Within mBEEF, trigonal In$_{2}$Ga$_{2}$PAs$_{3}$ in P3m1 is found to have a calculated gap between filled and empty levels of 0.142 eV.
Within HSE06, a substitutional Zn impurity at the Al site (Zn$_{\mathrm{Al}}$) (next to 4 P) in rhombohedral InAl$_{3}$P$_{3}$Sb in R3m (1-in-12 replacement) is found to have a calculated gap between filled and empty levels of 0.000 eV.
Within r²SCAN+SOC, a substitutional Sc impurity at the La site (Sc$_{\mathrm{La}}$) in rhombohedral LaZnSbS in R-3m (1-in-8 replacement) is found to have a calculated gap between filled and empty levels of 0.000 eV.
Within PBEsol, orthorhombic LaCuHf$_{2}$N$_{4}$ in Cmcm is found to have a calculated gap between filled and empty levels of 0.095 eV and a calculated widest gap near the Fermi level of 0.284 eV.
A neutral Si vacancy defect (Vac$_{\mathrm{Si}}$) (site 2 of 6) in orthorhombic Si$_{8}$CGe$_{7}$ in Pmm2 (simulation box of 32 atoms) was studied in HSE06, where its calculated gap between filled and empty levels equals 0.000 eV.
Within TASK, a substitutional In impurity at the Mo site (In$_{\mathrm{Mo}}$) in wolframite-type MgMoO$_{4}$ (1-in-4 replacement) is found to have a calculated gap between filled and empty levels of 0.652 eV.
Neutral antisite S on the W sublattice (S$_{\mathrm{W}}$) in hexagonal ordered W$_{0.5}$Mo$_{0.5}$S$_{2}$ in P-6m2 (simulation box of 24 atoms) was studied in MGGAC, where its calculated gap between filled and empty levels equals 0.194 eV.
Within GW (G0W0 from r²SCAN), a substitutional vanadium impurity at the Hf site (site 1 of 3) in monoclinic Hf$_{3}$SnO$_{8}$ in P2 (1-in-6 replacement) is found to have a calculated gap between filled and empty levels of 2.076 eV.
Within PBEsol, a neutral Te vacancy defect (Vac$_{\mathrm{Te}}$) in cubic PtGeTe in P2$_{1}$3 (simulation box of 24 atoms) is found to have a calculated gap between filled and empty levels of 0.098 eV.
Within DD-PBE0, Si substituting for N (next to 1 Mg and 3 Sc) in MgSc6SnN8 in P-42m (1 in 16) is found to have a calculated gap between filled and empty levels of 1.075 eV, a net spin moment of the cell of 1 μB and a largest spin moment on one atom of 0.302 μB.
Within vdW-DF2, monoclinic Ag$_{8}$Hg$_{4}$Sn$_{4}$S$_{11}$ClSe$_{4}$ in Cm is found to have a calculated gap between filled and empty levels of 0.000 eV.
A substitutional Bi impurity at the Cd site (Bi$_{\mathrm{Cd}}$) in rhombohedral CdCrF$_{6}$ in R-3 (1-in-4 replacement) was studied in PBE0, where its calculated gap between filled and empty levels equals 0.000 eV, its net spin moment of the cell equals 9 μB and its largest spin moment on one atom equals 2.291 μB.
A substitutional Co impurity at the Pd site (Co$_{\mathrm{Pd}}$) in a sheet of PdF$_{4}$ (1-in-4 replacement) was studied in PBEsol (remark: doubtful: the moment doesn't fit the electron count, so bands are partly filled on this k-mesh), where its calculated gap between filled and empty levels equals 0.000 eV.
Within MS-B86bl, a substitutional Pt impurity at the W site (Pt$_{\mathrm{W}}$) in hexagonal WSi$_{2}$ in P6$_{2}$22 (1-in-9 replacement) is found to have a calculated gap between filled and empty levels of 0.000 eV.
Within rVV10, neutral antisite Se on the Mo sublattice (Se$_{\mathrm{Mo}}$) (next to 6 S) in trigonal Mo$_{3}$SnS$_{5}$Se$_{3}$ in P3m1 (simulation box of 36 atoms) is found to have a calculated gap between filled and empty levels of 0.000 eV.
BaCo2P2O8 in R-3 was studied in HSE06, where its calculated gap between filled and empty levels equals 3.909 eV and its largest spin moment on one atom equals 2.730 μB.
Within HSE06, rhombohedral NiMoF$_{6}$ in R-3 is found to have a calculated gap between filled and empty levels of 2.287 eV and a largest spin moment on one atom of 1.785 μB.
Within PBEsol, neutral H in an interstitial position (H$_{\mathrm{i}}$) in trigonal Li$_{2}$PdBr$_{6}$ in P-31m (simulation box of 27 atoms) is found to have a calculated gap between filled and empty levels of 0.000 eV.
Within PBEsol, a neutral Cu interstitial in Si15C in Cmm2 (32-atom cell) is found to have a calculated gap between filled and empty levels of 0.000 eV.
A substitutional P impurity at the S site (P$_{\mathrm{S}}$) (4-fold site) in monoclinic LaScNiS$_{3}$ in P2$_{1}$/m (1-in-12 replacement) was studied in HSE06, where its calculated gap between filled and empty levels equals 0.000 eV.
A substitutional La impurity at the Sr site (La$_{\mathrm{Sr}}$) in trigonal SrCaGe in P31m (1-in-9 replacement) was studied in PBEsol, where its calculated gap between filled and empty levels equals 0.000 eV.
Neutral antisite As on the Ga sublattice (As$_{\mathrm{Ga}}$) in trigonal ordered In$_{0.625}$Ga$_{0.375}$As in P3m1 (simulation box of 32 atoms) was studied in HSE06, where its calculated gap between filled and empty levels equals 0.000 eV.
A substitutional Sn impurity at the In site (Sn$_{\mathrm{In}}$) (site 2 of 5) in monoclinic In$_{5}$GaAs$_{2}$Sb$_{4}$ in Cm (1-in-15 replacement) was studied in HSE06, where its calculated gap between filled and empty levels equals 0.000 eV.
Within PBEsol+D3, a substitutional Bi impurity at the S site (Bi$_{\mathrm{S}}$) in monoclinic ordered GaSe$_{0.75}$S$_{0.25}$ in C2/m (1-in-4 replacement) is found to have a calculated gap between filled and empty levels of 0.000 eV.